DFT results

PbTh2Sb (No. 166) | anisotropic Eliashberg theory in PBEsol | Tc (aniso. Eliashberg): 0.0 K
Cd4AgRbAs2 (No. 166) | DFT-r2SCAN | net magnetization: 0.0 Bohr magnetons per atom